Computed values

With DFT-r2SCAN, we obtain for HfMnFe4 in F-43m a log moment slope with log volume of 1.30 and a hydrostatic bulk modulus of 132 GPa.

Calculations on VNi6Pd intermetallic in P4/mmm with DFT-r2SCAN yield a log moment slope with log volume of 6.98 and a hydrostatic bulk modulus of 215 GPa.

With DFT-r2SCAN, we obtain for Ba5Pt2In intermetallic in I4/mcm a log moment slope with log volume of 0.79 and a hydrostatic bulk modulus of 26.7 GPa.

With DFT-r2SCAN, we obtain for BaSr4Ca intermetallic in C2/m a log moment slope with log volume of 0.13 and a hydrostatic bulk modulus of 11.8 GPa.

With DFT-r2SCAN, we obtain for Zr2Co21B6 in Fm-3m a log moment slope with log volume of 1.20 and a hydrostatic bulk modulus of 220 GPa.

Calculations on AgCu2F5 in Cmcm with DFT-r2SCAN yield a log moment slope with log volume of 0.14 and a hydrostatic bulk modulus of 39.1 GPa.

Calculations on NbV6Mo intermetallic in Amm2 with DFT-r2SCAN yield a log moment slope with log volume of 8.58 and a hydrostatic bulk modulus of 158 GPa.

Calculations on the scandium gallium telluride Sc5Ga2Te in I4/mcm with DFT-r2SCAN yield a log moment slope with log volume of 0.28 and a hydrostatic bulk modulus of 75.2 GPa.

With DFT-r2SCAN, we obtain for Ho2FeGa8 intermetallic in P4/mmm (remark: 4f moments left out) a log moment slope with log volume of 1.70 and a hydrostatic bulk modulus of 81.1 GPa.

Calculations on Gd3In5 intermetallic in Cmcm with DFT-r2SCAN yield a log moment slope with log volume of 0.03 and a hydrostatic bulk modulus of 60.6 GPa.

With DFT-r2SCAN, we obtain for Co5Ni intermetallic in C2/m a log moment slope with log volume of 0.52 and a hydrostatic bulk modulus of 205 GPa.

With DFT-r2SCAN, we obtain for the manganese iridium silicide Mn2IrSi in I-4m2 a log moment slope with log volume of 0.98 and a hydrostatic bulk modulus of 163 GPa.

With DFT-r2SCAN, we obtain for Gd3Co2Ge4 in C2/m a log moment slope with log volume of 0.24 and a hydrostatic bulk modulus of 94.0 GPa.

With DFT-r2SCAN, we obtain for Mn3Pt5 intermetallic in Cmmm a log moment slope with log volume of 0.40 and a hydrostatic bulk modulus of 199 GPa.

With DFT-r2SCAN, we obtain for Co2RhGa4 in I4/mmm a log moment slope with log volume of 2.66 and a hydrostatic bulk modulus of 153 GPa.

Calculations on BaCo2Ga2 intermetallic in Fddd with DFT-r2SCAN yield a log moment slope with log volume of 2.39 and a hydrostatic bulk modulus of 51.4 GPa.